DFT results

According to transition-state theory on r2SCAN+rVV10, the reaction MoCl5 → MoCl5* (between the inhibitors) at a full inhibitor layer of hexanethiol (bound by HexSH → C6H13S* + ½ H2; 5.9 per nm²), less one molecule per cell, on clean Mo(110) surface (supercell area 1.54 nm², p_gas = 10 Pa) (remark: not checked against measurements; from a constrained structure, not a true saddle; the inhibitors move aside, over an unknown barrier; the reference layer relaxed to a lower form; the top may be a constrained point on the way into the layer; with estimated vibrations) has a log10 of the reverse rate constant in s⁻¹ (400 °C) of -8.2 and a log10 of the reaction probability per collision (400 °C) of 0.0.

At the transition-state theory on r2SCAN+rVV10 level, the reaction WOCl4 → WOCl3* + Cl* at a full inhibitor layer of aniline (bound by aniline → C6H6N* + ½ H2; 2.7 per nm²) on bare W(110) (1.48 nm² cell, gas at 10 Pa) (remark: not checked against measurements; each molecule is taken to wait as the bound ion; from a constrained structure, not a true saddle; with estimated vibrations) shows a log10 of the reverse rate constant in s⁻¹ (400 °C) of 7.7.

According to transition-state theory on rev-vdW-DF2//r2SCAN+rVV10, the reaction Mo(PhEt)2 → C16H19Mo* + H* (by C-H scission, on the surface's metal atoms; Mo(PhEt)2 = bis(ethylbenzene)molybdenum) on distorted cubic TaN(100), bare (supercell area 1.54 nm², p_gas = 10 Pa) (remark: this method missed its lab check on sticking probabilities; a higher saddle may lie on the way; a structure isn't fully relaxed; its electronic state is in doubt; the ideal slab's distortion is peculiar to this cell) has a log10 of the reverse rate constant in s⁻¹ (250 °C) of -0.7 and a log10 of the reaction probability per collision (250 °C) of 0.0.

According to transition-state theory on optB88-vdW//r2SCAN+rVV10, the reaction [C6H6N]* + Hf(OiPr)4 → OiPr* + [C6H6N]Hf(OiPr)3 (Hf(OiPr)4 = tetraisopropoxohafnium) at a full inhibitor layer of aniline (bound by aniline + OH* → C6H6N* + H2O; 4.2 per nm²), less one molecule per cell, on a-HfO2 slab with 6.7 surface OH per nm² (supercell area 1.19 nm², p_gas = 10 Pa) (remark: not checked against measurements; from a constrained structure, not a true saddle; in the adsorbed product the ligand only bridges to the surface; one patch of a glass that a learned potential made; with estimated vibrations) has a log10 of the reverse rate constant in s⁻¹ (250 °C) of 9.6.

At the transition-state theory on r2SCAN+rVV10 level, the reaction Mo(cht)(CO)3 → Mo(cht)(CO)2* + CO* (and then CO leaves to the gas; Mo(cht)(CO)3 = tricarbonyl(cycloheptatriene)molybdenum) at a full inhibitor layer of pyridine (bound by pyridine → C5H4N* + ½ H2; 4.5 per nm²), less one molecule per cell, on pristine TiN(100) (supercell area 1.78 nm², p_gas = 10 Pa) (remark: not checked against measurements; a spectator ligand has slipped on or left its metal; an unconfirmed saddle; with estimated vibrations) shows a log10 of the reverse rate constant in s⁻¹ (250 °C) of 9.2 and a log10 of the reaction probability per collision (250 °C) of -18.5.

According to transition-state theory on rev-vdW-DF2//r2SCAN+rVV10, the reaction TiBr4 → TiBr3* + Br* at a full inhibitor layer of aniline (bound by aniline → C6H6N* + ½ H2; 5.4 per nm²) on clean Cu(111) surface (supercell area 1.48 nm², p_gas = 10 Pa) (remark: not checked against measurements; a surface atom is drawn up, over an unknown barrier; from a constrained structure, not a true saddle; includes a rearrangement of the surface; the inhibitors move aside, over an unknown barrier; the top may be a constrained point on the way into the layer; the top of the way in, as none of the reaction's own was located; with estimated vibrations) has a log10 of the reverse rate constant in s⁻¹ (400 °C) of -5.2.

According to transition-state theory on optB88-vdW//r2SCAN+rVV10, the reaction HfCl4 → HfCl3* + Cl* at a full inhibitor layer of aniline (bound by aniline → C6H6N* + ½ H2; 4.0 per nm²) on Ru(0001) with a (2×2) overlayer of 0.25 ML O in hcp hollow sites (supercell area 1.76 nm², p_gas = 10 Pa) (remark: not checked against measurements; an inhibitor lifts off the surface, over an unknown barrier; from a constrained structure, not a true saddle; includes a rearrangement of the surface; other bonds change too; the inhibitors move aside, over an unknown barrier; the top may be a constrained point on the way into the layer; with estimated vibrations) has a log10 of the reverse rate constant in s⁻¹ (250 °C) of 0.3.

According to transition-state theory on rev-vdW-DF2//r2SCAN+rVV10, the reaction RuCp2 → Ru(C5H5)* + C5H5* (RuCp2 = bis(cyclopentadienyl)ruthenium) on adsorbate-free amorphous Al2O3 (supercell area 1.11 nm², p_gas = 10 Pa) (remark: this method missed its lab check on sticking probabilities; a lower path may exist; one patch of a glass that a learned potential made) has a log10 of the reverse rate constant in s⁻¹ (250 °C) of 4.9.